GeHgSe2 in R3m
functional: TPSS
electronic density of states near the Fermi level (within about 0.2 eV): 0.225 states/eV per atom
average electron speed at the Fermi level: 2.668 10⁵ m/s

In3YSb2Se6 in Cm
functional: DFT (PBEsol)
remark: doubtful
static dielectric constant ε_0: 57.9

NbRuSb half-Heusler
functional: HSE06 hybrid DFT
computed direct band gap: 2.362 eV

K2ScSbTe3S in Pm
functional: r2SCAN meta-GGA
volume per atom: 32.1 Å3/atom

SnGeO2 in P4/nmm, +2% uniaxial strain along [100]
functional: rev-vdW-DF2
remark: without LO-TO splitting
ω_max(Γ): 518 cm^-1

K3BAsP in Cc
functional: r2SCAN+D3(BJ)-ATM
volume per atom: 29.3 Å3/atom

NbRh2Al3 in P4/mmm
functional: r2SCAN meta-GGA
ΔH_f: -0.89 eV/atom

NbAsP in C2/m
functional: PET-OMAD-S (machine-learned potential)
volume per atom: 16.8 Å3/atom

SrZrO3 in Pnma, +1% biaxial strain in the (001) plane
functional: r2SCAN meta-GGA
remark: without LO-TO splitting
ω_max(Γ): 776 cm^-1

TiIr4Al3 in I4/mmm
functional: PET-OMat-S (machine-learned potential)
c44: 109.0 GPa
Voigt-Reuss-Hill Poisson ratio ν_VRH: 0.295
polycrystalline longitudinal sound velocity: 5.286 km/s
polycrystalline shear wave velocity: 2.852 km/s
Debye temperature derived from elastic moduli: 391.8 K

Sr2Lu2Cu2Se3S3 in Cm
functional: HSE03
electron band mass: 0.52 m0

Hf3Te2 in I4/mmm
functional: vdW-DF2
computed E_g: 0.00 eV